crystal	symmetry	system	theory	remark	result
LaFeIrSi2	I-4m2	-	DFT-r2SCAN	-	D(E) averaged from about 0.2 eV below to about 0.2 eV above EF 0.494 states/eV per atom
Ga₃AlBi₃N	Pmm2, orthorhombic	-	PET-OMat-S (machine-learned potential)	without LO-TO splitting	maximum zone-center phonon frequency (no LO-TO splitting) 655 cm^-1
Sr₂PdH₄	I4/mmm, tetragonal	on the lattice of Ca2PdH4	DFT-HSE06	without LO-TO splitting	maximum zone-center phonon frequency (no LO-TO splitting) 1832 cm^-1
AgSn2	P63/mmc	on the lattice of AgIn2	DFT-r2SCAN	-	(ρλ)_c 11.19 10⁻¹⁶ Ω m²
TiVAl₂	I4/mmm, tetragonal	-	DFT-PBEsol	-	intrinsic resistivity at 300 K 22 μΩ cm
ScInN2	R3m	-	vdW-DF-cx	-	E_form -1.1 eV/atom
BeZnS₂	Pmn2₁, orthorhombic	-	DFT-PBEsol	-	Debye temperature ΘD from the average sound velocity 478.9 K
HfNbInAl	P4mm	-	HSEsol	-	D(E) averaged from about 0.2 eV below to about 0.2 eV above EF 0.346 states/eV per atom; Fermi velocity averaged over the Fermi surface 5.155 10⁵ m/s
Mg₆CdO₇	R3̄m, rhombohedral	-	DFT-r2SCAN	-	frequency of the lowest Γ-point optical mode (negative values denote imaginary frequencies) 79.45 cm^-1; direction-averaged lattice contribution to the thermal conductivity at 300 K 15.43 W/(m K); lattice thermal conductivity perpendicular to the c axis at 300 K 18.94 W/(m K); lattice thermal conductivity κL along c at 300 K 8.402 W/(m K); average κL at 300 K (isotopically pure) 16.37 W/(m K)
ZrPdSn	P63/mmc	-	PET-OMAD-S (machine-learned potential)	-	Hill-averaged shear modulus GH 53.82 GPa; Young's modulus (Voigt–Reuss–Hill average) 141.1 GPa; relative energy E_rel (reference: F4̄3m structure) 76.76 meV/atom; VRH Poisson's ratio 0.311; isotropic aggregate VP 4.571 km/s; transverse acoustic velocity vT in polycrystalline form 2.393 km/s
hexagonal MoP	-	+1.5% biaxial strain in the (0001) plane	DFT-PBEsol	-	D(E) averaged from about 0.2 eV below to about 0.2 eV above EF 0.428 states/eV per atom; Fermi velocity averaged over the Fermi surface 5.794 10⁵ m/s; isotropically averaged Drude plasma energy 5.376 eV; basal-plane Drude plasma energy ħω_p 5.139 eV; intraband plasma energy for polarisation parallel to the c axis 5.822 eV; direction-averaged ρλ 11.11 10⁻¹⁶ Ω m²
D022 VAl₃	I4/mmm, tetragonal	-0.8% uniaxial strain along [100]	DFT-HSE06	without LO-TO splitting	maximum zone-center phonon frequency (no LO-TO splitting) 404 cm^-1
Nb₂Tl	I4/mmm, tetragonal	-	DFT-r2SCAN	-	atomic volume 20 Å³ per atom
Mn₂FeAl	P4/mmm, tetragonal	on the lattice of Mn2FeGa	DFT-PBEsol	-	computed bandgap energy 0.0 eV
Sr2Ga2Si2PN5	P1	-	DFT-r2SCAN	-	E_form -0.9 eV/atom
YHBrI	P6₃mc, hexagonal	-	DFT (LDA)	-	frequency of the lowest Γ-point optical mode (negative values denote imaginary frequencies) 17.14 cm^-1